Calculated properties

DD-RSH-CAM, as a correction to r²SCAN+rVV10 run on MgHfO3 in R3c, (11-20) face (remark: about 0.4 eV less on a face of like energy) finished: ionization energy (IE) calculated with the DD-RSH-CAM hybrid functional = 9.34 eV, DD-RSH-CAM electron affinity = 0.97 eV